Computed values

We ran ωB97X-D3(BJ) on the exit-channel complex of the protolysis ReF6(g) + H2O2(g) → Re(OOH)F5(g) + HF(g) (spin multiplicity 2) and found that its Re–F distance (bond broken in the reaction) is 3.53 Å, its MBO(Re–F) for the bond broken during the reaction is 0.04, its H–O distance (bond broken in the reaction) is 2.97 Å, its MBO(H–O) for the bond broken during the reaction is 0.00, its Re-O bond distance (bond that forms during the reaction) is 1.92 Å and its Re-O MBO (bond formed on reaction) is 1.52.
When an intermediate species in the vapor-phase ligand exchange of ReF6 with TiCl4 producing ReClF5 and TiCl3F (doublet intermediate bearing both the old and the new bond) is calculated with ωB97X-D3(BJ), the Re–F distance (bond broken in the reaction) is 2.05 Å, the MBO(Re–F) for the bond broken during the reaction is 0.48, the Ti–Cl distance (bond broken in the reaction) is 2.38 Å, the MBO(Ti–Cl) for the bond broken during the reaction is 0.66, the Re-Cl bond distance (bond that forms during the reaction) is 2.50 Å and the Re-Cl MBO (bond formed on reaction) is 0.60.